Simulation summary

bismuth tungsten oxide (Bi₂WO₆) [C2/m]; DFT-r2SCAN; avg. distance from W to its 6 NNs 1.936 Å
WMgSe₄ [P2/c]; DFT-r2SCAN; avg. distance from W to its 6 NNs 2.515 Å